Calculated properties

We ran GGA-PBEsol on SiGe<sub>3</sub>O<sub>8</sub> [Immm, #71] and found that its calculated lowest direct bandgap is 2.258 eV.
We ran GGA-PBEsol on Cu<sub>3</sub>In<sub>2</sub>AlO<sub>6</sub> [P-3m1, #164] (+0.5% biaxial strain in the (10-10) plane) and found that its calculated lowest direct bandgap is 0.926 eV.
When AlGaZnO4 [R3m] is calculated with r2SCAN meta-GGA, the calculated lowest direct bandgap is 2.492 eV.
When Li<sub>6</sub>MgCl<sub>8</sub> [Fm-3m, #225] (-0.75% biaxial strain in the (110) plane) is calculated with PBE+D3, the calculated lowest direct bandgap is 6.393 eV.
We ran GFN1-xTB (tight binding) on WZrSSe<sub>3</sub> [P3m1, #156] (on the lattice of WMoSSe3) (remark: doubtful: the gap is so narrow that the bands may be crossed or inverted) and found that its calculated lowest direct bandgap is 0.393 eV.
We ran HSE06@PBE on Ga<sub>2</sub>AlInO<sub>6</sub> [R3, #146] (-1% biaxial strain in the (0001) plane) and found that its calculated lowest direct bandgap is 4.223 eV.
We ran GGA-PBEsol on WRuO<sub>4</sub> [P-42<sub>1</sub>m, #113] (+1% biaxial strain in the (001) plane) (remark: doubtful: the gap is so narrow that the bands may be crossed or inverted) and found that its calculated lowest direct bandgap is 0.089 eV.
We ran HSE06@PBE on WSeTe [P-6m2, #187] and found that its calculated lowest direct bandgap is 1.085 eV.
We ran GGA-PBEsol on a nanosheet of SnS (+1.6% uniaxial strain along a shortest lattice vector) (remark: doubtful: the k-points may have missed a band edge, or a crossing of bands) and found that its calculated lowest direct bandgap is 1.275 eV.
When MoSTe [R3m] (at 2 GPa) is calculated with rSCAN, the calculated lowest direct bandgap is 1.656 eV.
We ran GGA-PBEsol on Al3InGa2N6 [P3m1] and found that its calculated lowest direct bandgap is 1.023 eV.
When Pb<sub>2</sub>SnTiO<sub>6</sub> [P4/mmm, #123] is calculated with LAK, the calculated lowest direct bandgap is 2.388 eV.
We ran GGA-PBE on In<sub>2</sub>GaAlS<sub>6</sub> [P-6m2, #187] (at 1 GPa) and found that its calculated lowest direct bandgap is 0.487 eV.
When Cu<sub>2</sub>O [Pn-3m, #224] (+2.4% biaxial strain in the (001) plane, other dimensions held) is calculated with HSE03, the calculated lowest direct bandgap is 1.661 eV. In experiments on unstrained Cu2O (cuprite, Pn-3m), the band gap is 2.1 eV.
We ran GLLB-SC on a nanosheet of Al<sub>5</sub>Ga<sub>3</sub>Te<sub>4</sub>Se<sub>4</sub> (+1.6% biaxial strain in its plane) and found that its calculated lowest direct bandgap is 2.355 eV.
We ran GW (G₀W₀@PBE) on KH<sub>2</sub>PO<sub>3</sub>S [Cm, #8] and found that its calculated lowest direct bandgap is 7.442 eV.